At the r2SCAN meta-GGA level, the H impurity in a Σ13 [001](510) symmetric tilt boundary of BCC Mo (interstitial, 3.95 solute atoms per nm²) shows a shortest H-Mo distance of 1.94 Å, a Bader charge of the H solute of -0.46 e and an expansion normal to the boundary, relative to the clean one of 0.05 Å. According to r2SCAN meta-GGA, Heusler Pd2ZrAl (Fm-3m) (remark: not checked against measurements; the lattice has imaginary phonons at 295 K in one or more functionals) has a share of the projected density of states at the Fermi level (Zr s orbitals) of 1 %, a share of the projected density of states at the Fermi level (Zr d orbitals) of 41 %, a share of the projected density of states at the Fermi level (Al s orbitals) of 1 %, a share of the projected density of states at the Fermi level (Al p orbitals) of 18 %, a share of the projected density of states at the Fermi level (Pd s orbitals) of 4 % and a share of the projected density of states at the Fermi level (Pd p orbitals) of 2 %. At the ωB97X-D3(BJ) level, gaseous PO2Br (name: bromodioxophosphorus) shows a zero-point energy of 0.261 eV. At the RPBE//r²SCAN+rVV10 level, the etch step (*O)2SiCl2 + HF(g) → (*O)SiCl2F + *OH (HF breaking the Si-O back bond) on (0001) face of alpha-quartz SiO2 bearing 9.7 geminal silanols per square nanometer (1.44 nm² cell) (remark: not checked against measurements) shows an adsorption energy before reaction (negative if bound) of -0.15 eV, a reaction energy (from the separated reactants to the product) of 0.35 eV and a reaction energy (from the separated reactants to the product, at the best site found) of -0.22 eV. According to rev-vdW-DF2, the reaction RhCl(PF3)2* + B* → Rh(PF3)2* + BCl* on Rh(111) (remark: this method puts whole depositions too far uphill) has a reaction energy (each species adsorbed separately) of -0.30 eV. According to optB88-vdW on rev-vdW-DF2 geometries, an ordered monolayer of the phosphonic acid C4H11O3P (R-PO(OH)2 → RPO3* + H2, R = butyl) on clean copper (100) surface (3.94 molecules per nm², 1 per cell) (remark: not checked against measurements; noisy by about 0.05 eV) has a work function of the uncoated surface of 4.82 eV. According to rev-vdW-DF2, atomic Cl adsorbed on Si-terminated tetragonal MoSi2(112) precovered with 16.9 Si per nm² (1.24 nm² cell) (remark: the surface itself rearranges; the layer rearranges into a lower form than its reference; the layer has a lower arrangement that the search missed) has a shortest bond from adsorbate Cl to surface Si of 2.10 Å. At the r2SCAN meta-GGA level, ZrNiSb (Pnma, No. 62) (r2SCAN structure, axes b < a < c) shows a product ρλ of resistivity and mean free path (constant mean free path, along a) of 15.4 ×10⁻¹⁶ Ω m², a product ρλ of resistivity and mean free path (constant mean free path, along b) of 24.2 ×10⁻¹⁶ Ω m², a product ρλ of resistivity and mean free path (constant mean free path, along c) of 29.5 ×10⁻¹⁶ Ω m² and a product ρλ of resistivity and mean free path (constant mean free path, from the conductivity's mean over directions) of 21.4 ×10⁻¹⁶ Ω m². At the RPBE//rev-vdW-DF2 level, Mo3Al8 (C2/m, No. 12) shows a harmonic enthalpy of formation at 298 K of -0.315 eV/atom. According to transition-state theory on ωB97M(2)//PBE0-D3(BJ), the gas-phase reaction SiH4 + H2O → SiH3(OH) + H2 (remark: not checked against measurements; the barrier from the reactants' complex may be much higher) has a log10 of the rate per molecule in s⁻¹ under 100 Pa of the co-reactant (200 °C) of -14.0, a log10 of the rate per molecule in s⁻¹ under 100 Pa of the co-reactant (300 °C) of -10.9 and a log10 of the rate per molecule in s⁻¹ under 100 Pa of the co-reactant (400 °C) of -8.6. At the transition-state theory on optB88-vdW//r²SCAN+rVV10 level, the reaction O-H* + MoCl5 → O-MoCl4* + HCl at a full inhibitor layer of bis(dimethylamino)dimethylsilane (bound by SiMe2(NMe2)2 + 2 H* → SiC4H13N* + C2H7N; 2.0 per nm²), less one molecule per cell, on amorphous WO3 with an OH density of 4.1 nm⁻², as a model of native W oxide (1.46 nm² cell, gas at 10 Pa) (remark: not checked against measurements; a product has no bond to the surface, and might desorb; a structure isn't fully relaxed; a surface atom is drawn up, over an unknown barrier; from a constrained structure, not a true saddle; one patch of a glass that a learned potential made; with estimated vibrations) shows a log10 of the net rate per site in s⁻¹, ignoring competing reactions (250 °C) of 4.1, a log10 of the net rate per site in s⁻¹, ignoring competing reactions (400 °C) of 4.1 and a log10 of the net rate per site in s⁻¹, ignoring competing reactions (550 °C) of 4.0. According to r²SCAN+rVV10//rev-vdW-DF2, the reaction 3 Rh(C2H4)2Cp(g) + 4 SiH3CH3(g) → Rh3Si4(s) + 3 CpH(g) + 8 C2H4(g) + 13/2 H2(g) (remark: this method missed its lab check, putting depositions too far uphill) has an electronic reaction energy of -0.25 eV, a reaction free energy with each gas at 1 bar (200 °C) of -7.48 eV, a reaction free energy with each gas at 1 bar (300 °C) of -8.84 eV and a reaction free energy with each gas at 1 bar (400 °C) of -10.18 eV.